According to DFT-r2SCAN, an O atom (bonded to 1 In, 1 Ga and 2 Zn; 3.25 Å from the defect) at an O vacancy (charge 0; the missing O was bonded to 1 In, 1 Ga and 2 Zn; nearest metals Ga at 1.5 Å, Zn at 1.8 Å, In at 2.3 Å, Zn at 2.6 Å and Ga at 3.4 Å) in amorphous InGaZnO4 quenched at 270 K/ps (remark: such values missed their lab check; a learned potential made the glass; the structure isn't a minimum in HSE06; includes a lasting rearrangement of the glass) has a NQCC C_Q for ¹⁷O of 3.24 MHz and an electric-field-gradient (EFG) asymmetry η of 0.80.